At the HSE06 on r2SCAN geometries level, an O atom (bonded to 3 Ga; 3.12 Å from the defect) at an O vacancy (charge 0; the missing O was bonded to 3 Ga and 1 Zn; nearest metals Ga at 1.4 Å, Ga at 1.8 Å, Zn at 2.6 Å, Ga at 2.8 Å and Ga at 3.5 Å) in non-crystalline Ga-Zn oxide of metal composition Ga:Zn = 5:1 (remark: such values missed their lab check; a learned potential made the glass; includes a lasting rearrangement of the glass) shows a C_Q(¹⁷O) of 4.97 MHz.

According to CCSD(T)//ωB97X-D3(BJ), the gas-phase ligand exchange Al(CH3CH(CH3)O)(CH3)2 + SiCl(CH3)3 → Al(CH3)2Cl + Si(CH3)3(OCH(CH3)2) (remark: not checked against measurements) has an enthalpy change from reactants to products at 298 K of -24.5 kJ mol⁻¹.

According to HISS, defect complex of C_O and H near the interface of amorphous Al2O3 on amorphous InGaZn4O7 (distance from interface 1 into the amorphous InGaZn4O7: 6.6 Å) (remark: one site in one model; one charge is only metastable; the glass itself may hold the carrier; the passivant doesn't stay bonded at the defect; includes a wider rearrangement of the stack; the same calculation in HSE06 missed its lab check) has a (+3/+2) charge transition level above the a-InGaZn4O7 VBM of 3.81 eV.

According to HSE06, the magnesium–gallium complex (Mg_Al–Ga_Al) in corundum (Al2O3) (charge +2, spin 3/2, about C1 symmetry, nucleus: O with 4 Al at 1.87 to 2.02 Å, 4.59 Å from the atom with the most spin) has an oxygen-17 hyperfine interaction tensor eigenvalue closest to zero of 0.89 MHz, an intermediate-magnitude principal value of the ¹⁷O hyperfine tensor of 0.99 MHz, a largest-magnitude principal value of the ¹⁷O hyperfine tensor of -21.6 MHz and a core spin-polarisation contribution to A_iso(¹⁷O) of 6.20 MHz.

According to ωB97M-V//ωB97X-D3(BJ), the product complex of the gas-phase reaction Si(CH3)3(NHSi(CH3)3) + Si(NH2)(OSiH3)3 → Si(CH3)3(NH2) + Si(CH3)3(NHSi(OSiH3)3) (singlet; second reactant: a molecular model of an amino group on oxide; surface modeled: silicon oxynitride) (remark: not checked against measurements) has a ΔH(298 K) relative to separated reactants of -39.8 kJ mol⁻¹.

According to harmonic transition-state theory on RPBE//rev-vdW-DF2, the reaction Ru(C6H6)(tmm)* → Ru(C6H6)* + tmm* on Ru(0001) precovered with 3.1 tmm per nm² (1.59 nm² cell, tmm: trimethylenemethane) (remark: only an estimate, as no saddle converged; may be too fast, as any rise to the separated fragments isn't counted; the reactant is unbound in this method, so this means little) has a log10 k_fwd (s⁻¹) at 200 °C of -64.2, a log10 k_fwd (s⁻¹) at 300 °C of -50.6 and a log10 k_fwd (s⁻¹) at 400 °C of -41.1.

According to rev-vdW-DF2//r2SCAN+rVV10, the removal of one surface atom as NH3(g) on H-covered NbN(100) at a coverage of 7.7 H atoms/nm², starting from the clean surface (0.78 nm^2 surface supercell) (remark: not checked against measurements; a rebuilt layer, which a real surface needn't reach; an upper bound) has an energy required for removal at the least strongly held site found, any ligands being taken from the surface of 1.37 eV.

At the HSE06 level, Sr on Zr's site next to Ta on Zr's site in monoclinic ZrO2 in P21/c (charge -2, spin 1/2, about C1 symmetry, nucleus: Zr with 7 O at 1.99 to 2.32 Å, 3.92 Å from the atom with the most spin) (remark: hardly checked against measurements for such a metal; the isotropic part lacks core polarization) shows a ⁹¹Zr anisotropic hyperfine coupling constant b (A∥ = a + 2b) of 1.16 MHz.

According to rev-vdW-DF2, the band of the rock of CH3 bonded to C (mixed with the C-C stretch of CH3 bonded to C; the 2nd highest in wavenumber of 3 such; one mode per cell) at the reacting site before the step Et* + H* → C2H6 (earlier: C2H6 dissociates at a bond to H) on bare Rh(111) surface (supercell cross-section 1.0 nm²) (remark: not checked against measurements) has an infrared band strength per cell for out-of-plane polarisation of 0.9 km/mol.

According to HISS, the oxygen–gold complex (O_i–Au_Si) in Si (overall spin moment 0 μB when the defect charge is +1, 1 μB when it is 0) (remark: such values missed their lab check) has a vertical PL energy, conduction band electron captured by the defect at q = +1 of 0.94 eV, a vertical defect-to-conduction-band transition energy, initial charge 0 of 1.18 eV, a vertical photoluminescence energy for hole capture at charge 0 of 0.25 eV and an optical ionization energy (vertical) for hole detrapping from charge +1 of 0.48 eV.

At the PBEsol level, the band of the antisymmetric Si-O stretch of OH bonded to Si (mixed with the bend of OH bonded to Si; one mode per cell) at the reacting site before the step O-H* + (O)2Hf(C5H5)(NMe2)* → (O)3Hf(C5H5)* + HNMe2 (earlier: HfCp(NMe2)3 binds at O-H and loses NMe2 as HNMe2, then the grafted group loses NMe2 as HNMe2 to another O-H) on amorphous SiO2 with 4.1 OH/nm² (supercell cross-section 1.5 nm²) (remark: not checked against measurements; one small patch, and a learned potential made the glass) shows an infrared band strength per cell for out-of-plane polarisation of 7.7 km/mol.

At the r2SCAN level, a Zn atom (bonded to 4 O; 3.85 Å from the defect) at an O vacancy holding two H (charge 0; as two H on metals; the missing O was bonded to 2 Ga and 1 Zn; nearest metals Zn at 1.7 Å, Ga at 2.3 Å, Ga at 2.3 Å, Zn at 3.4 Å and Ga at 3.4 Å) in amorphous Ga-Zn oxide (Ga:Zn = 1:2) (remark: such values missed their lab check; a learned potential made the glass) shows a nuclear quadrupole coupling constant C_Q of ⁶⁷Zn of 28.8 MHz and a quadrupolar asymmetry parameter η_Q of 0.47.